Calculated properties

compound  symmetry  system  theory  remark  result
BeZnS2  P3m1  -  DFT-PBEsol  -  m_h* (harmonic average over directions) 0.548 m0; modulus of rigidity (Hill average) 44.38 GPa; E_Hill 113.5 GPa; elastic tensor component C11 141.9 GPa; elastic tensor component C12 56.75 GPa
GeBiSbSe4  R3m  -  rev-vdW-DF2  -  volume 26.6 Å³ per atom
rock-salt VC  Fm-3m  +2% biaxial strain in the (001) plane  GFN1-xTB (tight binding)  without LO-TO splitting  ω_max(Γ) 466 cm⁻¹
CeBrCl2  Pm  -  DFT-PBEsol  -  mass per unit volume 4.578 g/cc; average distance from each atom to its closest neighbor 2.909 angstrom; a-axis length 7.482 angstrom; unit-cell parameter b 4.245 angstrom; cell length c 7.578 angstrom; conventional unit cell angle β 118.7 deg
Ga3B3As2Sb4  Cm  -  PET-OMAD-S (machine-learned potential)  -  volume 20.9 Å³ per atom
Ga3Al3Sb3Bi2As  Cm  at 6 GPa  DFT-PBE  doubtful  electron band mass 0.15 m0
RuNiSi2  P21  -  LAK  doubtful: it includes the strain energy of another functional's geometry  formation enthalpy -0.50 eV/atom
L21 NbFe2Al  -  -  optB86b-vdW  -  volume 12.8 Å³ per atom